DFT results

1. alpha-quartz SiO2 (P3221), (0001) surface, 7.3 Å film: PBEsol+D3(BJ) (remark: doubtful: it includes the strain energy of another functional's geometry) E_surf 2.51 J m-2; vs experimental value: SiO2 (quartz, P3121): mean surface energy 0.78 J/m² (powder)
2. triclinic GeSi2 (P1), Sn(Si) (site 2 of 8), substituted fraction x = 1/16: HSE06@PBE calculated largest energy gap near the Fermi level 0.915 eV, calculated gap between the highest occupied and lowest unoccupied levels 0.915 eV
3. tetragonal intermetallic Ru2Al3(001) (I4/mmm), film 7.2 angstroms in thickness: DFT (LDA) work function Φ 3.57 eV
4. ZrNbB4 (Immm): PET-OMat-S (machine-learned potential) S-wave velocity of the polycrystalline material 5.834 km/s, Debye temperature from elastic constants 892.8 K
5. cubic ordered Y2Mg0.5Zn0.5Se4 (F-43m): DFT-PBE ρ_calc 4.589 g cm⁻³, average nearest-neighbor distance 2.652 Å, lattice constant a 11.60 Å, average distance between Zn and its 4 nearest neighbours 2.546 Å, average distance between Mg and its 4 nearest neighbours 2.602 Å
6. orthorhombic CdZn2S2Se (Imm2): HSE06@PBE calculated minimum direct band gap 2.250 eV
7. half-Heusler YPtSb(110), film 13.9 angstroms in thickness: PET-OMAD-S (machine-learned potential) E_surf 1.28 J m-2
8. monoclinic ordered In0.5Ga0.5AlO3 (Cm): SevenNet-0 (machine-learned potential) enthalpy of formation -2.35 eV atom⁻¹
9. monoclinic ordered TiGe0.5Si1.5 (P2): DFT (r2SCAN) DOS near EF (about ±0.4 eV) 0.340 states/eV per atom
10. monoclinic ZrSiC2 (Cm): AM05 (remark: doubtful: it includes the strain energy of another functional's geometry) enthalpy of formation -0.01 eV atom⁻¹
11. tetragonal ordered HfGe0.5Si0.5O4 (I-4): MACE-MPA-0 (machine-learned potential) B0 223 GPa
12. orthorhombic HfGeO4 (Cmmm), neutral Ge(Hf), vs. pure elements, 24 atoms/cell: DFT-PBE (remark: doubtful: the reference from which the result counts may be unsound) energy of formation 6.03 eV
13. ordered GeS0.5Se0.5, Al(Ge) (next to 2 S and 1 Se) in a sheet, dopant: Al, 25%: DFT-PBEsol (remark: doubtful) work function Φ 3.83 eV
14. Ga2AlNP2, (010) film, about 7 Å thick (on the ordered crystal's own axes), with As for the outermost P: HSE06@PBE ionization potential 5.92 eV
15. Ni2MnIn (Fm-3m), (110) surface, 6.4 Å film: DFT-PBE E_surf 1.35 J m-2
16. ordered W0.5Mo0.5S1.25Se0.75, I(Se) (site 2 of 3) in a sheet, dopant: I, 16.7%: DFT (r2SCAN) thickness between the outermost atoms 3.807 Å, ⟨d⟩ from the doped site to its 3 NNs 2.901 Å, relative change in area per atom 0.940 %
17. VW2N3 (Amm2), (010) surface, 7.1 Å film: DFT-PBE DOS near EF (about ±0.2 eV) 0.496 states/eV per atom
18. chalcopyrite AgInSe2(110) (I-42d), film 4.4 angstroms in thickness: DFT-PBE average nearest-neighbor distance 2.560 Å, vertical distance between the film's topmost and bottommost nuclei 3.186 Å, minimum distance between any two atoms 2.549 Å
19. tetragonal lithium titanium oxide LiTiO2(100) (I41/amd), film 4.1 angstroms in thickness: DFT-PBEsol (remark: doubtful: it includes the strain energy of another functional's geometry) E_surf 1.07 J m-2
20. LaYO3 (P-3m1), (11-20) surface, 5.6 Å film: hybrid DFT (HSE06) (remark: doubtful: the cell's symmetry or starting geometry may have kept it from a lower structure) calculated minimum direct band gap 3.515 eV
21. orthorhombic ordered Sn0.5Ge0.5Se (Pmn21), I(Se) (next to 3 Sn), substituted fraction x = 1/16: DFT (r2SCAN) (remark: doubtful: it includes the strain energy of another functional's geometry) substitution energy E_sub 0.83 eV
22. HfZrO4 (Pc), (010) surface, 5.1 Å film: DFT-PBEsol calculated minimum direct band gap 3.379 eV
23. orthorhombic FeCoSeTe (Pmm2): rev-vdW-DF2 average volume per atom 19.6 Å3/atom
24. TaSe2 (P63/mmc), sheet, 1 layer: PBE+D3(BJ) DOS near EF (about ±0.2 eV) 0.803 states/eV per atom